DFT results

orthorhombic Sc4Cu4Al4In3Sn (Immm) was studied in r²SCAN, where its mean distance from In to its 12 nearest neighbours equals 2.927 Å.